DFT results

| Crystal | Space group | Case | Theory | Computed Eg [eV] |
|---|---|---|---|---|
| In2NP | P-6m2, #187 | - | HSE06 hybrid DFT | 0.0 |
| ordered Sc0.75Al0.25N | Cmmm, #65 | under uniaxial strain of +2% in the [001] direction | r2SCAN meta-GGA | 0.6 |
| Ge3Si3N8 | Pm | +1.5% biaxial strain in the (100) plane | HSE06@PBE | 4.6 |
| Ti2TaVS8 | Cmm2, #35 | - | DFT (PBE) | 0.0 |